Calculated properties

According to MACE-MPA-0 (machine-learned potential), Ca3Ga2O6 (I4/mmm) has an elastic tensor component C44 of 56.26 GPa and a Voigt-Reuss-Hill Poisson ratio ν_VRH of 0.339.
According to r2SCAN, SrBaSeTe (R3m) has a hole eff. mass (directional harmonic avg.) of 0.478 mₑ.
According to r2SCAN, TiAg5 (P4/mmm) (remark: doubtful: a missing or small moment may come from starting with too little spin, or none) has a ΔHf of 0.05 eV/atom.
At the r2SCAN level, Ca4TeSeF4 (Cmmm) (+3% biaxial strain in the (001) plane) shows an energy difference ΔE with respect to the unstrained lattice of 10.46 meV/atom and a mean in-plane normal stress in the tension-positive convention of 2.893 GPa.
According to PBEsol, Ca4Pt (P2/m) has a bulk modulus K of 20 GPa.
According to r2SCAN+rVV10, In4SSe (C2/m) has an atomic volume of 25.7 Å^3/atom.
At the r2SCAN+rVV10 level, Rb2CdF4 (I4/mmm) shows an atomic volume of 18.9 Å^3/atom.
According to SOGGA11-X, Cd3HgSTe3 (P3m1) (-1.5% uniaxial strain along [11-20]) has an atomic volume of 33.2 Å^3/atom.
At the PBEsol level, ZrIrCoAl (F-43m) (+2.4% biaxial strain in the (001) plane) shows a lowest zone-centre optic mode frequency (negative when imaginary) of 150.6 cm-1.
At the optB88-vdW level, TaMo3Se7Te (P3m1) (at 3 GPa) shows a DOS within ~0.4 eV of EF of 0.250 states/eV per atom.
At the optPBE-vdW level, CmCo2 (Fd-3m) (on the lattice of CmPt2) shows a DOS within ~0.2 eV of EF of 1.554 states/eV per atom, an electron spin polarization in an energy window around EF of -72.68 % and a highest spin magnetic moment among all atomic sites of 6.496 μ_B.
According to LDA, Mg3SnS4 (P4/mmm) (remark: doubtful: it includes the strain energy of another functional's geometry) has a ΔHf of -1.24 eV/atom.
At the HSE06 level, BaTa2Se6 (P-31m) shows a calculated Eg of 1.77 eV.
At the LAK level, AlRuGa (Pmmm) shows an atomic volume of 17.3 Å^3/atom.
At the rVV10 level, Ti2S3Te (P3m1) shows a mass density of 4.020 g/cm3, a mean distance to the closest neighbouring atom of 2.502 angstrom, a lattice constant a of 3.526 angstrom, a lattice parameter c of 12.26 angstrom and an average nearest-neighbor distance at the 6-coordinate Ti site of 2.539 angstrom.
At the r2SCAN level, Rb3TlCl4 (I4/mmm) (+3% biaxial strain in the (100) plane) shows an energy difference ΔE with respect to the unstrained lattice of 8.077 meV/atom and a mean in-plane normal stress in the tension-positive convention of 1.114 GPa.